Computed values

Compound, Space group, Method, Result
Y3Sc3RuBi2, "P-62m, no. 189", r²SCAN+rVV10, ΔH_f -0.71 eV atom⁻¹
RbPb3Br7, C2/m, r²SCAN+rVV10, 4p orbital population per Rb atom (occupied states) 6.0; band center ε_4p − E_VBM of occupied Rb states -9.74 eV; 6s orbital population per Pb atom (occupied states) 2.0; band center ε_6s − E_VBM of occupied Pb states -6.50 eV; 6p orbital population per Pb atom (occupied states) 1.4; 4p orbital population per Br atom (occupied states) 5.4
HfRh4Zn2Ga, P4/mmm, r2SCAN meta-GGA, bulk modulus B_0 203 GPa
Mn3Co8Si5, "Pm-3m, no. 221", r2SCAN meta-GGA, local magnetic moment on Mn 3.19 Bohr magnetons; local magnetic moment on Co 1.05 Bohr magnetons